At the HSE06 on r²SCAN geometries level, an O atom (bonded to 2 Ga and 1 Zn; 2.63 Å from the defect) at interstitial H (charge -1; as H on metal; nearest metals Zn at 1.8 Å, In at 2.0 Å, Zn at 2.1 Å, Ga at 3.1 Å and Ga at 3.4 Å) in amorphous InGaZnO4 (cooled at 3 K/ps) (remark: such values missed their lab check; a learned potential made the glass; usually not the lowest form at this charge; includes a lasting rearrangement of the glass) shows a quadrupole coupling C_Q of ¹⁷O of 5.43 MHz.